First-principles data

compound	case	method	remark	lowest removal energy found among the sites, with any ligands supplied by the surface [eV]
initially bare 4H-SiC(11-20), after adsorbing 0.9 O per nm²	removal of one surface atom as SiO(g), 1.07 nm² cell	HSE06//r2SCAN+rVV10	not checked against measurements; a rebuilt layer, which a real surface needn't reach; an upper bound; this coverage is unstable against its neighbours, or a lower structure was missed	5.02
AlN(10-10), with one NH2 on each top Al and one H on each top N, after adsorbing 8.6 HF per nm²	removal of one surface atom as AlF3(g), 0.93 nm² cell	rev-vdW-DF2//r2SCAN+rVV10	not checked against measurements; a rebuilt layer, which a real surface needn't reach; an upper bound	4.11
I-adsorbed W(110) (θ = 7.1 I/nm², initially adsorbate-free surface)	removal of one surface atom as WI(g), 0.85 nm² surface cell	RPBE//r2SCAN+rVV10	not checked against measurements; an upper bound	7.72
initially bare Ag(100), after adsorbing 3.0 O per nm²	removal of one surface atom as AgO(g), 1.33 nm² cell	RPBE//r2SCAN+rVV10	not checked against measurements; an upper bound	3.39
initially bare Si0.5Ge0.5(100), with buckled dimers (p(2×2)), after adsorbing 4.9 H per nm²	removal of one surface atom as GeH(g), 1.23 nm² cell	RPBE//r2SCAN+rVV10	not checked against measurements; an upper bound; one random arrangement of the alloy	4.87
initially clean Si(111)-(2×2) adatom–rest-atom surface after adsorption of 7.8 F atoms per nm²	removal of one surface atom as SiF4(g), 1.53 nm² surface cell	HSE06//r2SCAN+rVV10	not checked against measurements; a rebuilt layer, which a real surface needn't reach; an upper bound	1.76
Cl-adsorbed Ta(110) (θ = 9.8 Cl/nm², initially adsorbate-free surface)	removal of one surface atom as TaCl5(g), 0.92 nm² surface cell	RPBE//r2SCAN+rVV10	not checked against measurements; an upper bound	4.49
S adsorbed on clean TiN(100), coverage 2.8 nm⁻²	removal of one surface atom as TiS(g), 0.71 nm² surface cell	r2SCAN+rVV10	not checked against measurements; a rebuilt layer, which a real surface needn't reach; an upper bound	7.20